| formula | space group | theory | result | experimental value |
|---|---|---|---|---|
| rhombohedral CSi7 | R3m | PBEsol | density 2.468 g/cm³; mean distance to the nearest neighbour 2.180 Å; lattice constant a 3.656 Å; lattice constant c 36.38 Å; mean distance from the C site to its 4 nearest neighbours 2.112 Å | - |
| orthorhombic Pd4AuCuSn2 | Amm2 | PBEsol | density 12.11 g/cm³; mean distance to the nearest neighbour 2.742 Å; lattice constant a 4.613 Å; lattice constant b 5.730 Å; lattice constant c 9.585 Å; mean distance from the Pd site to its 12 nearest neighbours 2.822 Å | - |
| rhombohedral GePbC2 | R3m | PBE | density 6.958 g/cm³; mean distance to the nearest neighbour 1.854 Å; lattice constant a 3.350 Å; lattice constant c 22.39 Å; mean distance from the Pb site to its 3 nearest neighbours 2.589 Å | - |
| hexagonal In2GaBTe6 | P-6m2 | PBEsol | density 6.110 g/cm³; mean distance to the nearest neighbour 2.661 Å; lattice constant a 4.424 Å; lattice constant c 17.25 Å; mean distance from the B site to its 5 nearest neighbours 2.476 Å | - |
| monoclinic AgHg2GaO4 | P2/m | PBEsol | density 9.368 g/cm³; mean distance to the nearest neighbour 2.036 Å; lattice constant a 6.171 Å; lattice constant b 3.150 Å; lattice constant c 6.287 Å; β of the conventional cell 111.2 ° | - |
| CuCo6Ni | Pm | PBEsol | density 9.419 g/cm³; mean distance to the nearest neighbour 2.427 Å; lattice constant a 4.288 Å; lattice constant b 2.438 Å; lattice constant c 8.126 Å; β of the conventional cell 99.13 ° | - |
| CrN | P63/mmc | LDA | density 7.169 g/cm³; mean distance to the nearest neighbour 1.978 Å; lattice constant a 2.636 Å; lattice constant c 10.16 Å; mean distance from the Cr site to its 6 nearest neighbours 1.982 Å | CrN (fcc, Fm-3m): density = 6.12 g/cm³ |
| tetragonal ordered Hf0.5Zr0.5C | P4/mmm | PBEsol | density 9.768 g/cm³; mean distance to the nearest neighbour 2.320 Å; lattice constant a 3.280 Å; lattice constant c 4.640 Å; mean distance from the Zr site to its 6 nearest neighbours 2.320 Å | - |
| CuPt-ordered GaSb0.5As0.5 | - | PBEsol | density 5.451 g/cm³; mean distance to the nearest neighbour 2.503 Å; lattice constant a 4.166 Å; lattice constant c 20.43 Å; mean distance from the Sb site to its 4 nearest neighbours 2.604 Å | - |
| CdZnS2 | Cm | r²SCAN | density 4.490 g/cm³; mean distance to the nearest neighbour 2.389 Å; lattice constant a 14.67 Å; lattice constant b 3.963 Å; lattice constant c 6.937 Å; β of the conventional cell 117.5 ° | - |
| cubic YGa3 | Pm-3m | PBEsol | density 6.639 g/cm³; mean distance to the nearest neighbour 2.976 Å; lattice constant a 4.209 Å; mean distance from the Y site to its 12 nearest neighbours 2.976 Å | - |
| SnCdZn2O4 | Pm | PBEsol | density 6.419 g/cm³; mean distance to the nearest neighbour 2.028 Å; lattice constant a 5.563 Å; lattice constant b 3.394 Å; lattice constant c 5.871 Å; β of the conventional cell 96.44 ° | - |
| rhombohedral BePb3S3Se | R3m | PBEsol | density 6.092 g/cm³; mean distance to the nearest neighbour 2.526 Å; lattice constant a 3.788 Å; lattice constant c 53.01 Å; mean distance from the Pb site to its 4 nearest neighbours 2.886 Å | - |
| orthorhombic La2Sc2InGa2N7 | Imm2 | r²SCAN | density 6.504 g/cm³; mean distance to the nearest neighbour 2.212 Å; lattice constant a 3.240 Å; lattice constant b 4.923 Å; lattice constant c 23.05 Å; mean distance from the La site to its 6 nearest neighbours 2.490 Å | - |
| RhCo | R-3m | r²SCAN | density 10.69 g/cm³; mean distance to the nearest neighbour 2.588 Å; lattice constant a 2.632 Å; lattice constant c 12.57 Å; mean distance from the Rh site to its 12 nearest neighbours 2.610 Å | - |
| HfSi2C3 | Cmc21 | PBEsol | density 6.385 g/cm³; mean distance to the nearest neighbour 1.926 Å; lattice constant a 9.922 Å; lattice constant b 5.723 Å; lattice constant c 4.959 Å | - |